Simulation summary

crystal & symmetry & case & functional & result \\
\hline
ScZr2P & Cmcm & - & r2SCAN+SOC & V/N 20 Å3/atom \\
tetragonal SrInP & P4/nmm & - & PET-OMat-S (machine-learned potential) & lowest optical-branch frequency at the BZ center (negative for an imaginary mode) 54.58 cm-1 \\
In4GaN5 & Imm2 & - & PBEsol & lowest optical-branch frequency at the BZ center (negative for an imaginary mode) 75.88 cm-1 \\
orthorhombic Cs$_{4}$AuBr$_{3}$ & Cmmm & - & vdW-DF2 & V/N 49 Å3/atom \\
orthorhombic Ti$_{3}$Ni & Imm2 & Al$_{Ni}$ center, dopant: Al, 20% & r2SCAN & unit cell dimension a 2.904 Å; b-axis lattice constant 8.975 Å; c-axis length 4.801 Å; mean dopant-site bond length (CN = 6) 2.653 Å; ΔV$_{atom}$/V$_{atom}$ 1.699 % \\
triclinic Te$_{4}$O$_{6}$Cl$_{3}$F & P1 & - & HSE06+D3 & mean nearest-neighbour distance of Cl 2.392 Å \\
SrNi2Ga2 & - & (001) film, about 9 Å thick (on the ordered crystal's own axes), with Rh for the outermost Ni & PBEsol & work function φ 3.6 eV \\
rhombohedral MgAl$_{2}$Se$_{4}$ & R$\bar{3}$m & - & LDA & m$_{e}$* 0.16 mₑ \\
orthorhombic ScNiP(010) slab & Pnma & 3.7 Å thick film & r2SCAN & specific surface energy 2.0 J/m^2 \\
HfTa2Cr8Al & P3m1 & Zr substituting for Ta (next to 12 Cr, 3 Hf and 1 Ta), 1 in 6 & HSE06 & substitutional energy 0.7 eV \\
hexagonal Mg$_{2}$NiSi(10$\bar{1}$0) slab & P6$_{3}$/mmc & 3.5 Å thick film & HSE12s & electronic DOS in a window of about ±0.4 eV centered on the Fermi energy 0.365 states/eV per atom \\
monoclinic Ca$_{3}$Pt$_{4}$Si$_{2}$(010) slab & C2/m & 4.2 Å thick film & PBEsol & electronic DOS in a window of about ±0.2 eV centered on the Fermi energy 0.463 states/eV per atom \\
orthorhombic K$_{2}$PtI$_{2}$Br$_{2}$ & Cmmm & - & B3LYP & calculated electronic band gap 2.5 eV \\
trigonal Ti$_{2}$Ni$_{3}$Si$_{4}$(11$\bar{2}$0) slab & P$\bar{3}$m1 & 5.7 Å thick film & PBEsol & work function φ 4.5 eV \\
orthorhombic NiHfAs$_{2}$ & Pnma & - & PBEsol & bulk modulus B 132 GPa \\
monoclinic TaW$_{2}$S$_{6}$ & Cm & - & r2SCAN+D3(BJ) & ΔE$_{f}$ -1.1 eV per atom \\